{"formula": "F-covered monoclinic ZrO2(-111), 18.0 F atoms/nm²", "case": "reaction Zr(OH)2* + 2 F* → Zr vacancy + ZrF2(OH)2(g) at a top Zr atom (originally bonded to 6 F; already out on the surface, 6.4 Å from its lattice site), rebuilt surface, 1.33 nm² simulation cell", "xc": "ωB97M-V//r²SCAN+rVV10", "remark": "not checked against measurements; a state may be metastable; includes a rearrangement of the surface; the surface has many rebuilt forms, and lower ones may exist; the surface is metastable, as it has a lower form", "desorption energy of the etch product [eV]": 3.29}
{"formula": "β-ZrF4(100) with one extra ZrF4 unit", "case": "reaction Zr(CF3COO)2* + 2 F* → ZrF2(CF3COO)2(g) at the added Zr atom (originally bonded to 6 F), in-plane supercell area: 1.54 nm2", "xc": "rev-vdW-DF2//r²SCAN+rVV10", "remark": "not checked against measurements", "desorption energy of the etch product [eV]": 2.52}
{"formula": "SnF4(001)", "case": "reaction SnI2* + 2 F* → Sn vacancy + SnF2I2(g) at a top Sn atom (originally bonded to 6 F), 1.65 nm² cell", "xc": "rev-vdW-DF2//r²SCAN+rVV10", "remark": "not checked against measurements; a state may be metastable", "desorption energy of the etch product [eV]": 2.07}
{"formula": "LaCl3(10-10)", "case": "reaction LaBr3* → La vacancy + LaBr3(g) at a top La atom (originally bonded to 8 Cl), in-plane supercell area: 1.96 nm2", "xc": "RPBE//r²SCAN+rVV10", "remark": "not checked against measurements", "desorption energy of the etch product [eV]": 2.12}
{"formula": "InF3(01-12)", "case": "reaction In(en)* + 3 F* → In vacancy + InF3(en)(g) (en = ethylenediamine) at a top In atom (originally bonded to 6 F), in-plane supercell area: 1.17 nm2", "xc": "RPBE//r²SCAN+rVV10", "remark": "not checked against measurements", "desorption energy of the etch product [eV]": 3.06}
{"formula": "MnCl2(10-14)", "case": "reaction Mn(PEt3)2* + 2 Cl* → Mn vacancy + MnCl2(PEt3)2(g) at a top Mn atom (originally bonded to 5 Cl), in-plane supercell area: 1.58 nm2", "xc": "r²SCAN+rVV10", "remark": "not checked against measurements; a state may be metastable", "desorption energy of the etch product [eV]": 2.23}
{"formula": "BaF2(111)", "case": "reaction Ba(Me2amd)2* → Ba vacancy + Ba(Me2amd)2(g) (Me2amd = N,N'-dimethylacetamidinate) at a top Ba atom (originally bonded to 7 F), 1.48 nm² cell", "xc": "r²SCAN+rVV10", "remark": "not checked against measurements", "desorption energy of the etch product [eV]": 4.91}
{"formula": "fluorinated In2O3(111) surface of the bixbyite phase at a F coverage of 3.4 nm⁻²", "case": "reaction In(OiPr)3* → In vacancy + In(OiPr)3(g) at a top In atom (originally bonded to 3 O and 3 F), in-plane supercell area: 1.78 nm2", "xc": "RPBE//r²SCAN+rVV10", "remark": "not checked against measurements; a state may be metastable", "desorption energy of the etch product [eV]": 2.78}
{"formula": "MgF2(110)", "case": "reaction Mg(dmae)* + F* → Mg vacancy + MgF(dmae)(g) (dmae = 2-dimethylaminoethoxide) at a top Mg atom (originally bonded to 5 F), in-plane supercell area: 1.58 nm2", "xc": "ωB97M-V//r²SCAN+rVV10", "remark": "not checked against measurements", "desorption energy of the etch product [eV]": 6.40}
{"formula": "α-AlF3(01-12) at its fivefold site", "case": "reaction Al(dmae)3* → Al vacancy + Al(dmae)3(g) (dmae = 2-dimethylaminoethoxide) at a top Al atom (originally bonded to 5 F), 1.92 nm² cell", "xc": "r²SCAN+rVV10", "remark": "not checked against measurements; a state may be metastable; crowded by its periodic images", "desorption energy of the etch product [eV]": 6.73}
{"formula": "Ni(111) with an adatom", "case": "reaction Ni(HCOO)* → Ni(HCOO)(g) at the added Ni atom (originally bonded to 3 Ni), 1.30 nm² cell", "xc": "rev-vdW-DF2//r²SCAN+rVV10", "remark": "not checked against measurements", "desorption energy of the etch product [eV]": 3.50}
{"formula": "CdF2(111)", "case": "reaction Cd(C2H5)* + F* → Cd vacancy + CdF(C2H5)(g) at a top Cd atom (originally bonded to 7 F), in-plane supercell area: 1.50 nm2", "xc": "RPBE//r²SCAN+rVV10", "remark": "not checked against measurements; a state may be metastable", "desorption energy of the etch product [eV]": 0.82}
{"formula": "ScF3(100) surface at a six-coordinate site", "case": "reaction Sc(NH3)2* + 3 F* → Sc vacancy + ScF3(NH3)2(g) at a top Sc atom (originally bonded to 6 F), in-plane supercell area: 1.62 nm2", "xc": "ωB97M-V//r²SCAN+rVV10", "remark": "not checked against measurements; a state may be metastable; includes a rearrangement of the surface; the vacancy's form may be peculiar to r2SCAN+rVV10", "desorption energy of the etch product [eV]": 3.93}